crystal & symmetry & case & method & calculated smallest direct gap [eV] \\
\hline
α-Bi2SeO5 & - & - & HSE06+D3(BJ) & 4.134 \\
In2Al2P3Bi & Amm2 & - & HISS & 1.011 \\
KCsTe & F-43m & - & PBEsol+SOC & 1.921 \\
Rb2SF4Cl2 & I4/mmm & on the lattice of Cs2SF4Cl2 & HSE03 & 2.974 \\